O-site Si in hexagonal La$_2$O$_3$ (P-3m1) (on the 2d site with 4 La + 3 O neighbours at a mean 2.60 Å, with the pure elements as reservoirs) was studied in rev-vdW-DF2 with HSE06 band edges (remark: an unsure finite-size correction; not checked against measurements), where its defect formation energy E^f for a mid-gap Fermi level equals 5.41 eV and its preferred defect charge q with the electron chemical potential at mid-gap equals 6 e.